{"compound": "KNa2CrO4", "space_group": "I-42m", "system": "(100) surface, 11.5 Å film", "method": "HSE06 hybrid DFT", "remark": "doubtful: it includes the strain energy of another functional's geometry", "surface energy per unit area [J/m²]": 0.4}
{"compound": "PuOCl", "space_group": "P4/nmm", "system": "(100)-oriented surface, slab thickness = 3.9 Å", "method": "MACE-MPA-0 (machine-learned potential)", "surface energy per unit area [J/m²]": 0.3}
{"compound": "Pt3Ag2", "space_group": "I4/mmm", "system": "(110) surface, 3.9 Å film", "method": "r2SCAN meta-GGA", "surface energy per unit area [J/m²]": 1.7}
{"compound": "intermetallic CaMg₅Sn₆", "space_group": "C2/m", "system": "(010)-oriented surface, slab thickness = 21.5 Å", "method": "MACE-MPA-0 (machine-learned potential)", "remark": "doubtful", "surface energy per unit area [J/m²]": 0.5}
{"compound": "FeCo6Ni2", "space_group": "Immm", "system": "(110) surface, 9.3 Å film", "method": "r2SCAN meta-GGA", "surface energy per unit area [J/m²]": 2.6}
{"compound": "intermetallic Ca₂Ir₂GaAl", "space_group": "C2/c", "system": "(001)-oriented surface, slab thickness = 8.3 Å", "method": "SG4", "remark": "doubtful: it includes the strain energy of another functional's geometry", "surface energy per unit area [J/m²]": 1.3}
{"compound": "hafnium platinum germanide (HfPtGe)", "space_group": "Pnma", "system": "(001)-oriented surface, slab thickness = 15.3 Å", "method": "DFT (PBEsol)", "surface energy per unit area [J/m²]": 2.3}
{"compound": "Ba₃SiCl₂", "space_group": "Immm", "system": "(100)-oriented surface, slab thickness = 9.4 Å", "method": "r2SCAN meta-GGA", "surface energy per unit area [J/m²]": 0.5}
{"compound": "Cu₂HgSiS₂Se₂", "space_group": "Fmm2", "system": "(110)-oriented surface, slab thickness = 8.3 Å", "method": "DFT (PBEsol)", "surface energy per unit area [J/m²]": 0.6}
{"compound": "intermetallic YAgSn", "space_group": "P6₃mc", "system": "(101̄0)-oriented surface, slab thickness = 8.1 Å", "method": "r2SCAN meta-GGA", "surface energy per unit area [J/m²]": 1.3}
{"compound": "scandium copper tin sulfide (ScCuSnS₃)", "space_group": "Cmc2₁", "system": "(110)-oriented surface, slab thickness = 7.2 Å", "method": "r2SCAN meta-GGA", "surface energy per unit area [J/m²]": 0.4}
{"compound": "MnP-type FeAs", "space_group": "Pnma", "system": "(001)-oriented surface, slab thickness = 8.9 Å", "method": "HSE06 hybrid DFT", "remark": "not the ground state; doubtful: it includes the strain energy of another functional's geometry", "surface energy per unit area [J/m²]": 0.5}
{"compound": "Cd4S3Se", "space_group": "C2/m", "system": "(010) surface, 5.8 Å film", "method": "SevenNet-0 (machine-learned potential)", "surface energy per unit area [J/m²]": 0.6}
{"compound": "intermetallic Pt₇Pd₂", "space_group": "P3̄1m", "system": "(0001)-oriented surface, slab thickness = 20.3 Å", "method": "r2SCAN+rVV10", "surface energy per unit area [J/m²]": 2.0}
{"compound": "CrWN2", "space_group": "R3m", "system": "(11-20) surface, 8.5 Å film", "method": "HSE06 hybrid DFT", "remark": "not the ground state; doubtful: it includes the strain energy of another functional's geometry", "surface energy per unit area [J/m²]": 1.8}
{"compound": "FrRb4H5", "space_group": "Immm", "system": "(100) surface, 6.4 Å film", "method": "DFT (PBEsol)", "surface energy per unit area [J/m²]": 0.3}
{"compound": "cerium iron phosphide (CeFe₂P₂)", "space_group": "I4/mmm", "system": "(100)-oriented surface, slab thickness = 5.7 Å", "method": "r2SCAN meta-GGA", "surface energy per unit area [J/m²]": 2.2}
{"compound": "potassium manganese oxide (KMnO₄)", "space_group": "Pnma", "system": "(001)-oriented surface, slab thickness = 11.1 Å", "method": "PET-MAD-S 1.6 (machine-learned potential)", "surface energy per unit area [J/m²]": 0.2}
{"compound": "intermetallic VPt₃", "space_group": "P2₁/m", "system": "(001)-oriented surface, slab thickness = 8.9 Å", "method": "DFT (PBEsol)", "surface energy per unit area [J/m²]": 2.1}
{"compound": "intermetallic Sc₄RuPd₃", "space_group": "P4/mmm", "system": "(110)-oriented surface, slab thickness = 4.5 Å", "method": "DFT (PBEsol)", "surface energy per unit area [J/m²]": 1.5}
{"compound": "intermetallic HfTa₅Mo₄", "space_group": "P4/mmm", "system": "(110)-oriented surface, slab thickness = 9.1 Å", "method": "MS-PBEl", "remark": "doubtful: it includes the strain energy of another functional's geometry", "surface energy per unit area [J/m²]": 2.5}
{"compound": "intermetallic MgAgZn₂", "space_group": "I4̄m2", "system": "(100)-oriented surface, slab thickness = 6.1 Å", "method": "r2SCAN meta-GGA", "remark": "doubtful: the cell's symmetry or starting geometry may have kept it from a lower structure", "surface energy per unit area [J/m²]": 1.0}
{"compound": "strontium magnesium palladium germanide (SrMgPdGe₂)", "space_group": "I4̄m2", "system": "(100)-oriented surface, slab thickness = 8.6 Å", "method": "HSE06 hybrid DFT", "remark": "doubtful: it includes the strain energy of another functional's geometry", "surface energy per unit area [J/m²]": 1.0}
{"compound": "Al₂BP₂As", "space_group": "I4̄m2", "system": "(100)-oriented surface, slab thickness = 3.6 Å", "method": "DFT (PBEsol)", "surface energy per unit area [J/m²]": 0.7}